Calculated properties

At the linear response in r²SCAN level, LiMg3Ti2B12 (space group P6mm) (spin-orbit: if heavy) shows a λep of 0.54.